formula, system, functional, remark, result
a-In-Zn-O (cation ratio In:Zn = 1:5), "Zn atom (neighbours O at 1.93, 1.94, 2.04 and 2.10 Å; nearest metal Zn at 2.79 Å), no defects, quench #2", LAK ΔSCF on r2SCAN geometries, not checked against measurements; a learned potential made the glass, core-electron binding energy shift ΔCEBE of Zn 2p from the Zn mean in the defect-free film 0.02 eV
the gas-phase dissociative electron attachment e⁻ + WCl5(NCMe) → WCl4(NCMe)⁻ + Cl, NCMe: acetonitrile, B2GP-PLYP-D3(BJ)//ωB97X-D3(BJ), not checked against measurements, thermodynamic energy threshold E_thr at 0 K 0.97 eV
clean TiN(100), "reaction [C5H4N]* + Ru(tmm)(CO)3 → [C5H4N]Ru(tmm)(CO)2* + CO (Ru(tmm)(CO)3 = tricarbonyl(trimethylenemethane)ruthenium) at a full inhibitor layer of pyridine (bound by pyridine → C5H4N* + ½ H2; 4.5 per nm²), simulation cell cross-section 1.78 nm²", optB88-vdW//r2SCAN+rVV10, "not checked against measurements; from a constrained structure, not a true saddle; its electronic state is in doubt", energy barrier with respect to the adsorbed state 6.84 eV
amorphous phase of InGaZnO4 (3 K/ps quench), "In atom (bonded to 5 O; 2.67 Å from the defect) at interstitial H (charge -1; as a hydroxyl; nearest metals Ga at 2.3 Å, Ga at 2.5 Å, In at 2.7 Å, In at 2.9 Å and Ga at 2.9 Å)", r2SCAN, "not checked against measurements; a learned potential made the glass; it may ionize in a larger cell; metals trap two of the electrons, and in HSE06 such forms are almost never as stable as charge +1; includes a lasting rearrangement of the glass; without the cell's charged background, about 0.2 eV higher per unit of positive charge; with the core hole its sign may differ", initial-state In 1s binding energy relative to the average for indium in the defect-free film 0.34 eV; initial-state In 1s core-level shift (CLS) from the same atom's binding energy in the pristine structure 0.05 eV
Cl2 adsorbed on silicon (100)-(2×1) terminated with one F per dimer atom, "coverage 0.85 per nm², reacted: split into 2 × Cl (on Si), 1 Cl-Cl bond opened", HSE06-D3//r2SCAN+rVV10, not checked against measurements; other products may be lower, adsorption energy of the reacted state relative to the gas-phase molecule (negative if exothermic) -3.72 eV
bcc Mo(110) / 7 atomic planes of Ta-terminated rock-salt TaN(111) / fcc Cu(111) junction, "bottom layer first, near-coincidence cell with 10, 9 and 12 surface unit cells, strain no more than 3.8%, twist angles between neighbouring crystals' close-packed directions θ1 = 0°, θ2 = 29°", r2SCAN + Landauer transport, this method missed its lab check on sharp joins of pure metals; an idealized interface; a lower structure may exist, "area-specific resistance 2.95 fΩ m²; average electron reflection coefficient, incident from the bottom Mo 77.4 %; average probability that an electron coming from the upper Cu is reflected 76.5 %; area-normalised Landauer conductance, G/A 0.2606 ×10¹⁵ S/m²"
GaN, "H–N defect pair (H_i–N_i), charge 0, C1 symmetry, local vibrational mode: the 6th highest of 8, mostly of atoms other than the defect's H and N", r2SCAN, may lie within the host's longitudinal optical band, harm. freq. 755 1/cm
cyclo[C(CHC)CCCHCH]* → cyclo[CCCCHCH]* + CHC* on the Ru(10-15) surface, -, optB88-vdW//rev-vdW-DF2, not checked against measurements, reaction energy for separately adsorbed reactants and products 0.14 eV
clean W(110), "reaction C5H13O2Si* + H2O → C5H14O3Si + H* at a full inhibitor layer of trimethoxy(propyl)silane (bound by Si(nPr)(OMe)3 → SiC5H13O2* + CH2O* + ½ H2; 2.0 per nm²), simulation cell cross-section 1.48 nm²", optB88-vdW//r2SCAN+rVV10, r2SCAN+rVV10 missed its lab check on layers' densities and losses; other bonds change too; the reference surface relaxed to a lower form, "adsorbed-product state energy with respect to the isolated reactants -0.41 eV; reaction energy including product desorption, relative to the separated reactants 0.28 eV; by-product desorption energy 0.69 eV"
Lu-doped tetragonal (P42/nmc) Hf0.5Zr0.5O2 with Lu on 6.25% of cation sites and compensating vacancies on 1.56% of O sites, "film constrained in plane to the (001) net of the polar phase, biaxially strained by 0%, own lowest-energy orientation, alloy modeled by one Hf15Zr15Lu2O63 SQS", r2SCAN+rVV10, "the tetragonal cell is distorted, and is tetragonal only on average", effective CN of O 3.3; average bond length lav of O 2.144 Å
polar orthorhombic (Pca21) Hf0.5Zr0.5O2 with Gd on 6.25% of the cation sites and compensating vacancies on 1.56% of the O sites, "film constrained in plane to the (111) net of the polar phase, biaxially strained by -1%, own lowest-energy orientation, alloy modeled by one Hf15Zr15Gd2O63 SQS", HSE06 on r2SCAN+rVV10 geometries, not checked against measurements; 4f levels left out, computed VBM–CBM gap (counting any defect levels) 4.8 eV
InP, "Hf replacing In, charge state +1, free-carrier scattering neglected", r2SCAN + T-matrix and Boltzmann transport, this method missed its lab check on dopants that give free carriers; the defect's scattering is probably a little low, "phonon thermal conductivity at 300 K and a defect density of 1 × 10¹⁷ cm⁻³ 64.1 W/mK; phonon thermal conductivity at 300 K and a defect density of 1 × 10¹⁸ cm⁻³ 63.0 W/mK; phononic thermal conductivity at 300 K with 1 × 10¹⁹ defects per cubic centimetre 54.7 W/mK; phonon thermal conductivity at 300 K and a defect density of 1 × 10²⁰ cm⁻³ 31.2 W/mK; lattice thermal conductivity κL (300 K, 1e21 defects/cm³) 12.6 W/mK"
a-In-Zn-O (cation ratio In:Zn = 5:1), "O atom (bonded to 4 In; 2.27 Å from the defect) at an O vacancy holding two H (charge +2; as one H on metal and a hydroxyl; the missing O was bonded to 4 In and 1 Zn; nearest metals Zn at 2.0 Å, In at 2.3 Å, In at 2.6 Å, In at 2.7 Å and In at 2.8 Å)", r2SCAN, such values missed their lab check; a learned potential made the glass, NQCC C_Q for ¹⁷O -1.81 MHz; ηQ 0.71
clean Co(0001), "Cl atom (bonded to 3 Co of the surface) of the adsorbed product of the step HfCl4 → HfCl3* + Cl*, surface concentration Γ = 1.19 nm⁻²", r2SCAN ΔSCF on r2SCAN+rVV10 geometries, "its lab check passed, but had no case like this; the product may have lower forms", Fermi-referenced Cl 2p3/2 XPS binding energy calibrated to a single measured peak 198.64 eV
GaP, "vacancy–vacancy defect pair (V_Ga–V_P), charge -1, spin 1/2, about Cs symmetry, nucleus: Ga with 3 P at 2.31 to 2.32 Å, 4.21 Å from the atom with the most spin", r2SCAN on HSE06 geometries, this charge is never the stable one; the isotropic part lacks core polarization; in a test radical the isotropic part was over 25% off the all-electron value, ⁶⁹Ga isotropic hyperfine coupling 61.0 MHz; ⁶⁹Ga anisotropic hyperfine parameter b (A∥ = a + 2b) 26.6 MHz
adsorbate-free CoSi2(111) cut to expose an intact Si-Co-Si sandwich layer, "surface Co atom (bonded to 6 Si, and to N of the adsorbate; 0.5 Å below the adsorbate-free surface's top heavy atom; one of 2 alike) beside reacted NF3 (split into N (on Co and Si) and 3 × F (on Si)), surface concentration Γ = 0.91 nm⁻²", PBEsol ΔSCF on r2SCAN+rVV10 geometries, "its lab check passed, but had no case like this; its calibration, in a metal, may not carry over; other products may be lower", Fermi-referenced Co 2p3/2 XPS binding energy calibrated to a single measured peak 778.24 eV